DFT results

## La4Al2O9 in P21/c, Al on La's site, site 4e at 0.47 0.58 0.19
HSE results
E(−1/0) - E_VBM: 5.34 eV
E_CBM - E(−1/0): 0.37 eV
E(−2/−1) - E_VBM: 5.54 eV
E_CBM - E(−2/−1): 0.18 eV

## HfO2 in Pca21, La on Hf's site next to Sr on Hf's site
HSE results
remark: the host may rearrange around La_Hf–Sr_Hf(0)
E(−1/0) - E_VBM: 0.94 eV
E_CBM - E(−1/0): 5.14 eV